Calculated properties

crystal	space group	system	theory	remark	result
TiMo4	R-3m	-	LDA	-	DOS near E_F (about ±0.2 eV) 0.551 states/eV per atom
Zr2GaN	#160	neutral vacant Zr site (site 1 of 2), 28-atom simulation cell	r²SCAN+D3(BJ)	-	DOS near E_F (about ±0.4 eV) 0.377 states/eV per atom
Rb2Co2NiS4	#69	-	PBEsol+DMFT	-	highest long-lived on-site d-electron moment in the paramagnetic (PM) phase 1.105 μ_B; largest instantaneous d-shell moment m_inst 1.551 μ_B
Na2Ba2UO2S4	#2	Cd atom occupying a Na lattice site, 25% Cd doping	HSE	doubtful	computed widest band gap in the vicinity of the Fermi level 1.920 eV